Calculated properties

Crystal & Symmetry & Case & Functional & Electron affinity χ [eV] \\
\hline
hexagonal CaCuAs(10$\bar{1}$2) & P6$_{3}$/mmc & top layer CuAs, then 2 Ca, from the bulk band edges & DFT-r2SCAN & 2.98 \\